| Compound | System | Method | Remark | IR band intensity per simulation cell (electric field along the surface normal) [km/mol] |
|---|---|---|---|---|
| α-cristobalite SiO2(101) with 4.9 single silanols per nm² | band of the Hf-Cl stretch of Cl bonded to Hf (one mode per cell) at the reacting site after the step Zn-O-H* + HfCl4 → Zn-O-HfCl3* + HCl (earlier: ZnMe2 binds at O-H and loses Me as CH4, then H2O replaces the grafted group's Me with OH, releasing CH4), 1.6 nm² cell | r²SCAN+rVV10 | not checked against measurements; the product may have lower forms; less sure, as it couples to atoms that were held | 1.6 |